{"formula": "amorphous Si3N4 with 4.3 NH2 and 4.3 NH per nm²", "case": "reaction N-H* + WCl5 → N-WCl4* + HCl at a full inhibitor layer of acetic acid (bound by AcOH + NH2* → C2H3O2* + NH3; 4.3 per nm²), 1.16 nm² cell", "xc": "rev-vdW-DF2//r2SCAN+rVV10", "remark": "not checked against measurements; its edge-sharing tetrahedra may be unusually reactive; one patch of a glass that a learned potential made; the slab has a lower form", "apparent activation energy relative to the separated reactants [eV]": 0.89, "Ea from the adsorbed state [eV]": 1.79, "change in transition-state energy due to the inhibitor (inhibited − uninhibited, most favorable site on each) [eV]": 2.19, "reaction energy before product desorption, relative to the separated reactants [eV]": -0.54, "reaction energy from the separated reactants to the separated products [eV]": 0.00}
{"formula": "clean copper (111) surface", "case": "reaction Zr(NMe2)4 → C8H23N4Zr* + H* (by C-H scission; Zr(NMe2)4 = tetrakis(dimethylamido)zirconium) at a full inhibitor layer of butanethiol (bound by BuSH → C4H9S* + ½ H2; 6.1 per nm²), less one molecule per cell,, supercell area of 1.48 nm²", "xc": "rev-vdW-DF2//r2SCAN+rVV10", "remark": "not checked against measurements", "apparent activation energy relative to the separated reactants [eV]": 2.22, "Ea from the adsorbed state [eV]": 2.76, "change in transition-state energy due to the inhibitor (inhibited − uninhibited, most favorable site on each) [eV]": 2.90}
{"formula": "amorphous Al2O3 with 7.2×10¹⁴ OH/cm²", "case": "reaction Mo(cht)(CO)3 → Mo(cht)(CO)2* + CO (Mo(cht)(CO)3 = tricarbonyl(cycloheptatriene)molybdenum) at a full inhibitor layer of acetylacetone (enol) (bound by Hacac + OH* → C5H7O2* + H2O; 3.6 per nm²), supercell area of 1.11 nm²", "xc": "rev-vdW-DF2//r2SCAN+rVV10", "remark": "not checked against measurements; a surface atom is drawn up, over an unknown barrier; an unconfirmed saddle; one patch of a glass that a learned potential made; the slab has a lower form", "apparent activation energy relative to the separated reactants [eV]": 2.14, "Ea from the adsorbed state [eV]": 2.74, "change in transition-state energy due to the inhibitor (inhibited − uninhibited, most favorable site on each) [eV]": 1.71}
{"formula": "methylated a-SiO2 representing SiOCH, with surface densities of 2.8 nm⁻² for Si-CH3 and 1.4 nm⁻² for OH", "case": "reaction C-H* + RuO4 → C-(RuO4·H)* at a full inhibitor layer of butanoic acid (bound by nPrCOOH + OH* → C4H7O2* + H2O; 0.7 per nm²), supercell area of 1.45 nm²", "xc": "ωB97M-V//r2SCAN+rVV10", "remark": "not checked against measurements; its electronic state is in doubt; one patch of a glass that a learned potential made; the slab may have a lower form", "apparent activation energy relative to the separated reactants [eV]": 0.85, "Ea from the adsorbed state [eV]": 1.28, "change in transition-state energy due to the inhibitor (inhibited − uninhibited, most favorable site on each) [eV]": 0.06}
{"formula": "amorphous HfO2 with 6.7×10¹⁴ OH/cm²", "case": "reaction Hf(NMe2)4 → HfC8H24N4(H)* (in which the surface's O-H bond parts, with what it took from the surface in brackets; Hf(NMe2)4 = tetrakis(dimethylamido)hafnium) at a full inhibitor layer of CF3COOH (bound by CF3COOH + OH* → C2O2F3* + H2O; 4.2 per nm²), less one molecule per cell,, supercell area of 1.19 nm²", "xc": "ωB97M-V//r2SCAN+rVV10", "remark": "not checked against measurements; from a constrained structure, not a true saddle; one patch of a glass that a learned potential made", "apparent activation energy relative to the separated reactants [eV]": -0.81, "Ea from the adsorbed state [eV]": 0.20, "change in transition-state energy due to the inhibitor (inhibited − uninhibited, most favorable site on each) [eV]": 1.83}
{"formula": "clean ruthenium (0001) surface", "case": "reaction Ru(cymene)(chd) → Ru(cymene)* + chd* (Ru(cymene)(chd) = (1,3-cyclohexadiene)(p-cymene)ruthenium) at a full inhibitor layer of acetylacetone (enol) (bound by Hacac → C5H7O2* + ½ H2; 2.5 per nm²), supercell area of 1.57 nm²", "xc": "rev-vdW-DF2//r2SCAN+rVV10", "remark": "not checked against measurements; from a constrained structure, not a true saddle; its electronic state is in doubt; the inhibitors move aside, over an unknown barrier", "apparent activation energy relative to the separated reactants [eV]": 2.98, "Ea from the adsorbed state [eV]": 3.88, "change in transition-state energy due to the inhibitor (inhibited − uninhibited, most favorable site on each) [eV]": 5.19}
{"formula": "amorphous Zn2SiO4", "case": "reaction Zn-O + H2O → Zn-OH + H-O of one molecule with one Zn-O bond, lowest found in a search over such bonds", "xc": "rev-vdW-DF2 on r2SCAN+rVV10 geometries", "remark": "barely checked against measurements; a learned potential made the glass; probably about 0.2 eV too low, to judge by coupled cluster on molecules; the search is unsure in glasses with a metal; the molecule may have easier ways to react; the attacked bond doesn't fully break", "reaction barrier measured from the free molecule and the empty glass [eV]": -0.53}
{"formula": "bare C54-TiSi2(001)", "case": "reaction Hf(NEtMe)4 → Hf(NEtMe)3* + NEtMe* (with further changes of bonds; Hf(NEtMe)4 = tetrakis(ethylmethylamido)hafnium), 1.57 nm² cell", "xc": "rev-vdW-DF2//r2SCAN+rVV10", "remark": "r2SCAN+rVV10 missed its lab check on barriers; its electronic state is in doubt; other bonds change too; the saddle may be that of another motion; the slab has a lower form", "apparent activation energy relative to the separated reactants [eV]": -2.55}